Calculated properties

Q: What does DFT-r2SCAN give for a Zn atom (neighbours O at 1.95, 1.96, 2.03 and 2.46 Å; nearest metal Zn at 3.01 Å; 2.07 Å from the defect) at an O vacancy with one H 3.0 Å away (charge 0; as H on metal; the missing O was bonded to 2 Ga and 2 Zn; the metals nearest to the vacant site are Ga at 1.9 Å, Zn at 2.1 Å, Ga at 2.1 Å, Zn at 3.2 Å and Ga at 3.2 Å) in amorphous gallium zinc oxide with an atomic Ga:Zn ratio of 2:1 (remark: not checked against measurements; a learned potential made the glass; the isotropic part lacks core polarization; this form is never the stable one in HSE06)?
A: The A_iso(⁶⁷Zn) is 53.2 MHz, the ⁶⁷Zn hyperfine tensor eigenvalue closest to zero is 50.1 MHz, the intermediate-magnitude ⁶⁷Zn A-tensor principal component is 50.5 MHz and the principal ⁶⁷Zn HFCC (largest in magnitude) is 59.0 MHz.

Q: What does DFT-r2SCAN give for a Zn atom (neighbours O at 2.00, 2.03, 2.13, 2.18 and 2.23 Å; nearest metal Zn at 2.59 Å; 1.83 Å from the defect) at an O vacancy with one H 2.7 Å away (charge 0; as H on metal; the missing O was bonded to 1 In and 3 Zn; the metals nearest to the vacant site are Zn at 1.8 Å, Zn at 1.9 Å, Zn at 1.9 Å, In at 2.6 Å and In at 2.9 Å) in amorphous indium zinc oxide with an atomic In:Zn ratio of 1:2 (remark: not checked against measurements; a learned potential made the glass; it may ionize in a larger cell; the isotropic part lacks core polarization; this form is never the stable one in HSE06)?
A: The A_iso(⁶⁷Zn) is 28.1 MHz, the ⁶⁷Zn hyperfine tensor eigenvalue closest to zero is 23.1 MHz, the intermediate-magnitude ⁶⁷Zn A-tensor principal component is 26.7 MHz and the principal ⁶⁷Zn HFCC (largest in magnitude) is 34.6 MHz.

Task: estimate the DFT-r2SCAN result for a Zn atom (neighbours O at 1.94, 1.96, 2.03 and 2.19 Å; nearest metal Zn at 3.08 Å; 7.52 Å from the defect) at an O vacancy holding one H (charge 0; as H on metal; the missing O was bonded to 2 In and 2 Zn; nearest metals In at 2.0 Å, Zn at 2.1 Å, Zn at 2.3 Å, In at 2.6 Å and Zn at 2.7 Å) in amorphous indium zinc oxide with an atomic In:Zn ratio of 1:3 (remark: not checked against measurements; a learned potential made the glass; it may ionize in a larger cell; the isotropic part lacks core polarization; this form is never the stable one in HSE06).
Answer: A_iso(⁶⁷Zn) 19.4 MHz, ⁶⁷Zn hyperfine tensor eigenvalue closest to zero 18.5 MHz, intermediate-magnitude ⁶⁷Zn A-tensor principal component 19.0 MHz and principal ⁶⁷Zn HFCC (largest in magnitude) 20.8 MHz

Q: What does LAK on r²SCAN geometries give for a Zn atom (neighbours O at 1.91, 1.97, 1.99 and 2.00 Å; nearest metal Ga at 2.97 Å; 3.87 Å from the defect) at an O vacancy holding one H (charge 0; as H on metal; the missing O was bonded to 1 In, 1 Ga and 1 Zn; nearest metals Ga at 2.1 Å, Zn at 2.2 Å, In at 2.5 Å, Zn at 3.0 Å and Zn at 3.5 Å) in amorphous multicomponent oxide with In, Ga and Zn cations in a mole ratio of 4:2:3 (remark: not checked against measurements; a learned potential made the glass; it may ionize in a larger cell; the isotropic part lacks core polarization; this form is never the stable one in HSE06)?
A: The A_iso(⁶⁷Zn) is 15.1 MHz, the ⁶⁷Zn hyperfine tensor eigenvalue closest to zero is 13.9 MHz, the intermediate-magnitude ⁶⁷Zn A-tensor principal component is 14.3 MHz and the principal ⁶⁷Zn HFCC (largest in magnitude) is 17.1 MHz.

Q: What does DFT-r2SCAN give for a Zn atom (neighbours O at 1.93, 2.02 and 2.02 Å; nearest metal Zn at 2.65 Å; 1.85 Å from the defect) at an O vacancy holding one H (charge 0; as H on metal; the missing O was bonded to 1 Ga and 3 Zn; nearest metals Zn at 1.8 Å, Ga at 1.9 Å, Zn at 1.9 Å, Zn at 2.0 Å and Zn at 3.7 Å) in amorphous gallium zinc oxide with an atomic Ga:Zn ratio of 1:1 (remark: not checked against measurements; a learned potential made the glass; it may ionize in a larger cell; the isotropic part lacks core polarization; this form is never the stable one in HSE06)?
A: The A_iso(⁶⁷Zn) is 366 MHz, the ⁶⁷Zn hyperfine tensor eigenvalue closest to zero is 355 MHz, the intermediate-magnitude ⁶⁷Zn A-tensor principal component is 355 MHz and the principal ⁶⁷Zn HFCC (largest in magnitude) is 389 MHz.